TiS (space group P63/mmc) | GGA-PBE | density of states within about 0.2 eV of the Fermi level 0.626 states/eV per atom | mean Fermi velocity 2.655 10⁵ m/s
SnSTe, sheet | GGA-PBE | density of states within about 0.2 eV of the Fermi level 0.661 states/eV per atom
Ge2SnSiN4 (space group I-4) | r²SCAN+SOC (remark: doubtful) | density of states within about 0.2 eV of the Fermi level 0.136 states/eV per atom
CoNi<sub>2</sub>TiAl<sub>4</sub> (space group Pmmm) | SCAN | density of states within about 0.2 eV of the Fermi level 0.640 states/eV per atom
Ta2WOs (space group Fm-3m) | GGA-PBE | density of states within about 0.2 eV of the Fermi level 0.268 states/eV per atom | mean Fermi velocity 4.594 10⁵ m/s | shear modulus (Hill average) 134.1 GPa | Young's modulus (Hill average) 345.6 GPa | elastic constant C11 488.6 GPa | elastic constant C12 165.2 GPa
MnFe<sub>6</sub>Pt (space group Cmmm), at 4.5 GPa | r²SCAN | density of states within about 0.2 eV of the Fermi level 0.543 states/eV per atom | spin polarisation near the Fermi level -54.63 % | largest spin moment on one atom 3.142 μB
B1 niobium monocarbide | vdW-DF-cx | density of states within about 0.2 eV of the Fermi level 0.366 states/eV per atom | mean Fermi velocity 8.081 10⁵ m/s
Mg<sub>2</sub>Bi (space group P6/mmm) | RPBE+SOC (remark: doubtful) | density of states within about 0.2 eV of the Fermi level 0.609 states/eV per atom